Calculated properties

Within LDA, Co7Pt in Fmm2 (on the lattice of Ru7Pt) is found to have an average DOS within approximately ±0.2 eV of the Fermi level of 1.102 states/eV per atom, a spin polarization near E_F of -67.74 % and a maximum local spin moment of 1.817 μB. HfSbTe4 in No. 12 was studied in vdW-DF2, where its average DOS within approximately ±0.2 eV of the Fermi level equals 0.693 states/eV per atom. SrAg2Si2 in No. 139 (+1% biaxial strain in the (001) plane) was studied in LDA, where its average DOS within approximately ±0.2 eV of the Fermi level equals 0.312 states/eV per atom. Within PBEsol, SmZn2Ge2 in No. 139 is found to have an average DOS within approximately ±0.2 eV of the Fermi level of 2.187 states/eV per atom, a spin polarization near E_F of 80.64 % and a maximum local spin moment of 5.485 μB.